First-principles data

formula; symmetry; case; functional; ΔE_ads of undissociated CO2 (relaxed and computed with an ML potential) [eV]
Rh4SnBi; Pmn21; (120) surface; PET-MAD; -0.50